DFT results

(001) CdGa2GeO6 surface in C2/c, 5.2 Å thick layer; HSE06 (remark: doubtful: it includes the strain energy of another functional's geometry); E_surf: 0.9 J/m²
(001) NbGa surface in I41/amd, 14.8 Å thick layer; HSE06 (remark: doubtful: it includes the strain energy of another functional's geometry); E_surf: 2.4 J/m²
(010) Cd2ZnS2Te surface in Imm2, 8.4 Å thick layer; PBEsol; E_surf: 0.4 J/m²
(100) RhCo2Pt surface in I-4m2, 7.4 Å thick layer; r2SCAN; E_surf: 2.3 J/m²
Fe3Ir8 in C2/m, (100) surface, 8.1 Å film; HSE06 (remark: doubtful: it includes the strain energy of another functional's geometry); E_surf: 3.2 J/m²
Hf5MoFe4 in P4/mmm, (110) surface, 8.8 Å film; PBEsol; E_surf: 2.4 J/m²
(11-20) Mg6Pd2Zn surface in P-3m1, 6.9 Å thick layer; PET-OMAD-S (machine-learned potential); E_surf: 0.9 J/m²
(001) Ti6TaCo5 surface in Immm, 6.3 Å thick layer; PBEsol; E_surf: 2.2 J/m²
YZnSn2 in P4/nmm, (100) surface, 6.5 Å film; optB88-vdW (remark: doubtful: it includes the strain energy of another functional's geometry); E_surf: 1.1 J/m²
(110) Ir2ZnGa surface in P4/mmm, 10.6 Å thick layer; HISS (remark: doubtful: it includes the strain energy of another functional's geometry); E_surf: 2.2 J/m²
(110) ordered InP0.5As0.5 surface in Pca21, 10.3 Å thick layer; AM05 (remark: doubtful: it includes the strain energy of another functional's geometry); E_surf: 0.6 J/m²
(11-20) Ti4Co3Pd surface in R-3m, 6.3 Å thick layer; r2SCAN (remark: doubtful); E_surf: 2.0 J/m²